First-principles data

crystal  space group  functional  result
CaPrPdZn3 intermetallic  Cm, No. 8  a learned potential, at 300 K with vibrations, on a structure that the potential relaxed and DFT didn't  mean atomic volume at room temperature from a machine-learned force field with lattice vibrations 21.05 Å³/atom
zirconium titanium aluminum hydride Zr2TiAlH  P4/mmm, No. 123  r2SCAN  ρ 5.39 g/cc; energy relative to competing phases 38 meV/atom; crystal binding energy relative to isolated atoms 4.79 eV per atom; density of states at the Fermi level 0.76 per eV per atom
rubidium tetrafluoroaurate  I4/mcm, No. 140  HSE06  computed minimum direct energy gap 4.74 eV
cesium thallium carbide CsTlC4  Immm, No. 71  r2SCAN+rVV10  magnetization M 0.00 μ_B/atom